Computed values

Crystal; Case; Theory; Remark; Result
gaseous SiHBr3; name: tribromosilane; B2GP-PLYP-D3(BJ)//ωB97X-D3(BJ); -; "vertical ionization energy 10.62 eV; adiabatic IP 10.28 eV"
gaseous ScBr3; name: scandium tribromide; CCSD(T)//ωB97X-D3(BJ); not checked against measurements; "vertical ionization energy 10.77 eV; adiabatic IP 10.25 eV; EA_v 1.73 eV; adiabatic electron affinity (EA_a) 1.96 eV; anion vertical detachment energy 2.21 eV"
gaseous TaH2F2; name: difluorodihydridotantalum; ωB97M-V//ωB97X-D3(BJ); not checked against measurements; "vertical ionization energy 8.40 eV; adiabatic IP 8.08 eV; EA_v 0.29 eV"
gaseous SiMeBr; name: bromo(methyl)silicon; B2GP-PLYP-D3(BJ)//ωB97X-D3(BJ); not checked against measurements; "vertical ionization energy 8.78 eV; adiabatic IP 8.36 eV; EA_v 0.76 eV; adiabatic electron affinity (EA_a) 0.96 eV; anion vertical detachment energy 1.12 eV"